Simulation summary

InGaZnO4 (amorphous, low density, 5.24 g/cm³), Ga atom (bonded to 4 O at 1.84 to 1.88 Å), melt-quench model no. 8, without defects
functional: r2SCAN with semicore states
remark: such values missed their lab check; a learned potential made the glass
⁷¹Ga C_Q: 12.0 MHz